- Sc10B2Br15 (space group #2): r²SCAN volume magnetization μ_0M 0.017 T, degree of spin polarisation at the Fermi energy -55 %
- Mg2Pt6B (space group P4/mmm): r²SCAN density of states at the Fermi energy 0.45 per eV per atom
- ZrNbSnC (space group #164): r²SCAN shear modulus 85.1 GPa, Young's modulus 214 GPa, Poisson ratio 0.26, theoretical density 7.71 g/cm³, bulk modulus −V(∂P/∂V) 144 GPa, A_U 0.29
- Li2HfCl6 (space group P-31c): r²SCAN+rVV10 energy offset between the first and second valence bands 0.09 eV
- Ta3Si (space group #62): r²SCAN average Bader charge of Ta 0.50 e, average Bader charge of Si -1.51 e
- V2WSe4S2 (space group #156): r²SCAN+rVV10 effective DOS N_v (T = 300 K) 2.3e+19 per cm³, separation of the two highest valence bands in the VBM spin channel 0.27 eV, splitting between the highest spin-up and highest spin-down valence states 0.05 eV
- Ti2RhAu (space group I4/mmm): r²SCAN computed E_g (with SOC) 0.00 eV
- Mg3SeS2 (space group #9): r²SCAN electron effective mass m* 0.26 m_0
- CsK2SbS4 (space group #121): HSE06 computed E_g (direct) 3.57 eV, computed E_g (with SOC) 3.56 eV, computed SOC-corrected minimum direct gap 3.56 eV
- Ca2Cu4InSn3 (space group P-4m2): r²SCAN orbital-resolved DOS at E_F for Ca 3d (eV⁻¹ per Ca atom) 0.34, orbital-resolved DOS at E_F for Cu 3d (eV⁻¹ per Cu atom) 0.11, orbital-resolved DOS at E_F for In 5s (eV⁻¹ per In atom) 0.083, orbital-resolved DOS at E_F for In 5p (eV⁻¹ per In atom) 0.38, orbital-resolved DOS at E_F for Sn 5s (eV⁻¹ per Sn atom) 0.044, orbital-resolved DOS at E_F for Sn 5p (eV⁻¹ per Sn atom) 0.52
- V2RuRh (space group #12): r²SCAN minimum V–V interatomic distance 2.49 Å, d_NN(V–Rh) 2.60 Å, d_NN(V–Ru) 2.61 Å
- ScSbS3 (space group #11): r²SCAN+rVV10 bulk/shear modulus ratio 1.87, v_l 4.07 km s⁻¹, transverse elastic wave velocity v_t 2.27 km s⁻¹, average speed of sound 2.53 km s⁻¹, Debye temperature θ_D 264 K, theoretical minimum κ_L 0.59 W/m-K